Relaxed structures from a DFT study of the gas-phase ligand exchange PtF6 + BCl3 → PtClF5 + BCl2F

They can include metastable forms and fragments. Learned potentials proposed many of the starting structures.

The products' complex (1 B, 3 Cl, 6 F and 1 Pt atoms, triplet), relaxed in ωB97X-D3(BJ):
11
pbc="F F F"
Pt -0.025 -1.22 0.428
F -0.182 -3.071 0.267
F 1.342 1.549 -1.114
F 1.74 -1.318 -0.139
F -1.811 -1.088 0.928
F 0.143 0.818 0.708
F 0.492 -1.412 2.2
Cl -1.348 1.455 -1.462
B 0.277 1.827 -0.365
Cl 0.05 3.456 0.296
Cl -0.677 -0.996 -1.747

An intermediate (1 B, 3 Cl, 6 F and 1 Pt atoms, triplet), relaxed in ωB97X-D3(BJ):
11
pbc="F F F"
Pt -0.297 0.69 1.191
F 1.313 0.199 1.954
F 0.091 2.48 1.525
F -1.175 0.695 2.795
F -1.804 1.191 0.247
F 0.583 0.395 -0.581
F -0.548 -1.234 0.529
Cl 0.937 0.001 -3.955
B 0.2 -1.112 -0.791
Cl 1.652 -2.089 -0.783
Cl -0.952 -1.215 -2.133

The reactants' complex (1 B, 3 Cl, 6 F and 1 Pt atoms, triplet), relaxed in ωB97X-D3(BJ):
11
pbc="F F F"
Pt -0.776 -1.092 -0.257
F 0.815 -2.013 0.061
F -0.018 0.54 0.878
F -1.481 -1.74 1.335
F -2.325 -0.107 -0.564
F -0.048 -0.41 -1.837
F -1.468 -2.536 -1.19
Cl 2.408 0.861 -0.333
B 0.969 1.534 0.661
Cl 0.58 2.537 -0.878
Cl 1.345 2.424 2.124
